{"compound": "Ru(0001), with a full layer of H in fcc hollows", "system": "(dimethylamino)trimethylsilane adsorbed, 1.01 nm² cell", "method": "r2SCAN+rVV10", "shortest distance from the molecule's H to the surface's Ru [Å]": 2.95, "net Bader charge of the adsorbed molecule [e]": 0.04}